First-principles data

We ran HSE06 on Cs5Ta4ReOF28 in P1 and found that its calculated Eg is 3.2 eV. When AuHgCd in P3m1 is calculated with r2SCAN+rVV10, the volumetric mass density is 13.81 g cm⁻³, the formation energy with respect to competing phases is 143 meV/atom, the cohesive energy (E_coh) is 1.96 eV/atom and the Fermi-level density of states is 0.33 per eV per atom.